r²SCAN predicts that rhombohedral MgSnF6 in R-3, no. 148 has an enthalpy of formation of -3.2 eV per atom. SG4 gives hexagonal Sc2SbBi in P63/mmc, no. 194 an enthalpy of formation of -0.8 eV per atom. r²SCAN-L gives rhombohedral Ti7Sn4 in R-3m, no. 166 (remark: doubtful: it includes the strain energy of another functional's geometry) an enthalpy of formation of -0.3 eV per atom. GGA-PBEsol predicts that PdNi2B in Cmcm has an enthalpy of formation of -0.3 eV per atom. HSE06+D3(BJ) gives trigonal Ti3Se5Te in P31m, no. 157 (remark: doubtful: it includes the strain energy of another functional's geometry) an enthalpy of formation of -1.2 eV per atom. r²SCAN predicts that tetragonal MgLa2N2 in I4/mmm, no. 139 has an enthalpy of formation of -1.2 eV per atom. optB88-vdW gives trigonal TiPt2S5Se in P3m1, no. 156 (remark: doubtful: it includes the strain energy of another functional's geometry) an enthalpy of formation of -0.8 eV per atom. r²SCAN predicts that TiNiSi-type MnCoGe has an enthalpy of formation of -0.2 eV per atom. AM05 predicts that orthorhombic Cs2CdPb in Cmcm, no. 63 has an enthalpy of formation of -0.1 eV per atom. r²SCAN+D3(BJ)-ATM gives orthorhombic SnSi3Ge4C8 in Fmm2, no. 42 (remark: doubtful: it includes the strain energy of another functional's geometry) an enthalpy of formation of 0.1 eV per atom. rev-vdW-DF2 predicts that trigonal Mg2Y3In in P-3m1, no. 164 (remark: doubtful: it includes the strain energy of another functional's geometry) has an enthalpy of formation of -0.3 eV per atom. GGA-PBEsol gives tetragonal Ag6GeSO8 in I41/amd, no. 141 an enthalpy of formation of -0.8 eV per atom. HSE gives orthorhombic LaGaO3 in Imma, no. 74 an enthalpy of formation of -2.8 eV per atom. rMS-RPBEl gives monoclinic Ga2Al3O8 in C2/m, no. 12 (remark: doubtful: it includes the strain energy of another functional's geometry) an enthalpy of formation of -2.2 eV per atom. GGA-PBEsol predicts that tetragonal RuRh2Pt in I-4m2, no. 119 has an enthalpy of formation of 0.0 eV per atom. HSE predicts that HfPd4In3 in I4/mmm (remark: doubtful: it includes the strain energy of another functional's geometry) has an enthalpy of formation of -0.8 eV per atom.